Computed values

the gas-phase ligand exchange WOF4 + Zn(C2H5)2 → WO(C2H5)F3 + Zn(C2H5)F | ωB97M-V//ωB97X-D3(BJ) (remark: not checked against measurements) | enthalpy change of the reaction at 298 K 8.6 kJ mol⁻¹ | ΔG_rxn (100 °C, 1 bar) 7.0 kJ mol⁻¹ | ΔG_rxn (200 °C, 1 bar) 6.3 kJ mol⁻¹ | ΔG_rxn (300 °C, 1 bar) 5.6 kJ mol⁻¹ | ΔG_rxn (400 °C, 1 bar) 4.8 kJ mol⁻¹
bare RuAl(110) surface, Co atom (in C10H9Co2O4; bonded to 4 C and Co, and to 2 Al and 2 Ru of the surface) of reacted dicobalt hexacarbonyl tert-butylacetylene (split into C10H9Co2O4 (on Al and Ru), 2 × CO (on Ru) and H (on Ru)), 1.00 nm⁻² coverage | r2SCAN on r2SCAN+rVV10 geometries (remark: other products may be lower) | ground-state q_Bader(Co) 0.20 e | Bader charge on core-ionised Co, counting the hole's positive charge 0.15 e | Bader electrons gained by the adsorbate upon core-hole creation (overestimates the charge transfer) 0.88
MgO with a hydroxylated (111) face carrying bridging OH at an areal density of 13.1 nm⁻², Cl atom (bonded to Al; accepting 2 H bonds from O) of intact adsorbed AlMe2Cl, 1.09 nm⁻² coverage | r2SCAN+rVV10 | chlorine–aluminum bond length 2.23 Å | shortest d(H···A) of the accepted O–H···A hydrogen bonds 2.39 Å | height h above the top non-H atom of the adsorbate-free slab 2.9 Å
bismuth impurity at the CSL Σ3 (112)[11̄0] symmetric tilt boundary in face-centred cubic copper, substituting for Cu in the grain-boundary plane, one solute per 0.63 nm² of GB area | r2SCAN meta-GGA (remark: this method missed its lab check) | dopant or impurity segregation energy, bulk Cu substitutional site as zero (negative if trapped) -0.55 eV
rock salt GaN with Zn on 12.5% of the cation sites and Hf on 12.5% of the cation sites, stress-free, one quasi-random Ga36Zn6Hf6N48 cell | r2SCAN meta-GGA (remark: the same calculation in r2SCAN+rVV10 missed its lab check) | total energy difference with respect to the wurtzite phase 647.0 meV per formula unit
4H-SiC, W at an interstitial site (Wᵢ), spin state with total moment 1 μB for defect charge +3 and 0 μB for defect charge +2 | r2SCAN meta-GGA (remark: such barriers missed their lab check, and real ones can be far lower) | height of the crossing point above the initial-state minimum in the configuration coordinate diagram, hole capture at q = +2 0.01 eV | activation barrier for capture of a hole at charge +2, Marcus model 0.01 eV
the reaction SiIN(CH3)2* → SiN(CH3)2* + I* on Si-terminated HfSi(210) (axes b < c < a) | harmonic transition-state theory on optB88-vdW//rev-vdW-DF2 (remark: the same calculation in rev-vdW-DF2 missed its lab check on barriers; no saddle was found on the path) | log10 of the forward rate constant in s⁻¹ at 200 °C 11.5 | log10 of the forward rate constant in s⁻¹ at 300 °C 11.8 | log10 of the forward rate constant in s⁻¹ at 400 °C 12.1 | lg(k_rev/s⁻¹) at 300 °C, site-normalised, unit coverages 9.9
bare W(110), reaction HfCp(NMe2)3 → C11H22HfN3* + H* (by C-H scission; HfCp(NMe2)3 = (cyclopentadienyl)tris(dimethylamido)hafnium) at a full inhibitor layer of thiophene (bound by thiophene → C4H4S*; 2.7 per nm²), less one molecule per cell,, 1.48 nm² cell | rev-vdW-DF2//r2SCAN+rVV10 (remark: not checked against measurements; from a constrained structure, not a true saddle; its electronic state is in doubt; the true top may be higher) | energy of the transition state with respect to the separated reactants -0.75 eV | activation barrier relative to the adsorbed state 0.15 eV | shift of the transition-state energy by the inhibitor, inhibited less uninhibited surface, each at its best site 1.91 eV
IrO₂ [P4₂/mnm, no. 136], hydrogen trapped by the oxygen vacancy, H adjacent to 3 Ir and 1 O | r2SCAN meta-GGA (remark: rough, from a coarse k-mesh) | relaxation volume -2.2 Å³
the reaction SiCl2* → SiCl* + Cl* on Mo(110) precovered with 14.3 Si per nm², 1.12 nm² cell | harmonic transition-state theory on rev-vdW-DF2 (remark: this method missed its lab check on clean surfaces' barriers; the surface itself rearranges; the layer rearranges into a higher form than its reference, and a lower one may exist) | log10 of the forward rate constant in s⁻¹ at 200 °C 6.2 | log10 of the forward rate constant in s⁻¹ at 300 °C 7.3 | log10 of the forward rate constant in s⁻¹ at 400 °C 8.1
Hf₀.₅Zr₀.₅O₂ in the polar orthorhombic Pca2_1 structure with La replacing 3.12% and Y replacing 3.12% of the cations, charge-balanced by vacancies on 1.56% of the O sites, zero stress, single Hf₁₅Zr₁₅LaYO₆₃ SQS, lowest-energy unconstrained switching path found, 32 f.u. reversed | r2SCAN+rVV10 | volume per cation at the transition state 33.96 Å³ | calculated VBM–CBM gap (at the transition state) 4.38 eV
the gas-phase dissociative ionization e⁻ + Sb(iPr)Cl2 → SbCl2 + iPr⁺ + 2 e⁻ | r2SCAN-D4//ωB97X-D3(BJ) (remark: not checked against measurements) | minimum energy thermochemically required for the reaction at 0 K 9.45 eV
[TaO(C₄H₅O₄)(OH)₂(H₂O)₂] species in an aqueous medium, distorted octahedral, singlet, ligand bound by 1 carboxyl O, protonated at carboxyl O; ligand, in any protonation state: succinate | B3LYP-D4/C-PCM with no outer waters | distance from the Ta center to the coordinated carboxyl oxygen 2.082 Å | bond length R(Ta–O_oxo) 1.765 Å | d(Ta–OH) 1.952 Å | shortest Ta–OH2 bond length 2.217 Å | largest Ta–Ow bond distance 2.395 Å
Br2 adsorbed on bare Ru(0001), coverage 0.99 per nm², reacted: split into 2 × Br (on Ru), 1 Br-Br bond opened | vdW-DF2 (remark: the same calculation in r2SCAN+rVV10 missed its lab check) | reactive adsorption energy from the gas (negative if exothermic) -4.18 eV
B-O bond-breaking reaction of water with the borosilicate glass model BF₂-OSi(OH)₃ in aqueous solution (aided by H₃PO₄), 1 M etchant, 3 more waters treated explicitly, associative channel | B3LYP-D4/C-PCM (remark: this method missed its lab check) | rise in G at 25 °C evaluated between the same two points as the ωB97M-V barrier 44.0 kJ mol⁻¹
Si(100)-2×1:H, with a single H on every dimer atom, tricarbonyl(1,3-cyclohexadiene)ruthenium adsorbed, in-plane cell area 1.18 nm² | rev-vdW-DF2//r2SCAN+rVV10 (remark: not checked against measurements) | adsorption energy for molecular (undissociated) adsorption, negative if favourable -0.46 eV